Calculated properties

We ran r2SCAN+rVV10 on adsorbed AlCl3 on the hydroxylated (-111) surface of monoclinic HfO2, with 2.3 terminal and 2.3 bridging OH groups per nm² (adsorbed as the whole molecule, 0.76 per square nanometre) (remark: not checked against measurements) and found that its adsorption energy (against half a free Al2Cl6 molecule) is -2.71 eV. When one H2 molecule on free-standing graphene with a divacancy is calculated with RPBE-D3(0) on r2SCAN+rVV10 geometries (remark: r2SCAN+rVV10 missed its lab check on the few such cases measured; the molecule can also react with the sheet), the adsorption energy (in its physisorption well, negative if bound) is -0.058 eV. When P_ad on the (0001) face of Ru (1.7 P/nm², most stable site) is calculated with RPBE on rescaled rev-vdW-DF2 geometries (remark: the same calculation in rev-vdW-DF2 missed its lab check on pure metals), the adsorption energy (P taken from gaseous PH3 minus 3/2 H2, negative if exothermic) is -1.79 eV. When the reaction InCH3(g) → InCH3* (adsorption of a growth species) on GaN(000-1)-(2×2)-Ga_ad, clean surface (1.05 nm² simulation cell) is calculated with r2SCAN+rVV10 (remark: not checked against measurements; a bond of the slab itself opens), the adsorption energy (negative if bound) is -2.99 eV. We ran r2SCAN+rVV10 on AlMe3 adsorbed on Si(100)-(2×1), with one F on each dimer atom (coverage 0.85 per nm², intact) (remark: not checked against measurements; at best metastable, as a reacted form is lower in r2SCAN+rVV10) and found that its adsorption energy (against half a free Al2Me6 molecule) is -0.07 eV. When atomic F on the Rh(111) surface (1.8 F atoms/nm², most stable site) is calculated with r2SCAN+rVV10 on rescaled rev-vdW-DF2 geometries (remark: the same calculation in rev-vdW-DF2 missed its lab check on pure metals; the slab may have a lower magnetic state), the adsorption energy (F taken from gaseous HF minus ½ H2, negative if exothermic) is -0.14 eV. We ran ωB97M-V//r2SCAN+rVV10 on BH3 adsorbed on hydroxylated α-Al2O3(0001), with 15.3 bridging OH per nm² (coverage 0.73 per nm², intact) (remark: not checked against measurements) and found that its adsorption energy (against half a free B2H6 molecule) is -0.66 eV. When AlMe3 adsorbed on β-Si3N4(0001) with 6.0 NH2 and 6.0 NH per nm² (coverage 0.67 per nm², intact) is calculated with RPBE-D3//r2SCAN+rVV10 (remark: not checked against measurements), the adsorption energy (against half a free Al2Me6 molecule) is -0.96 eV.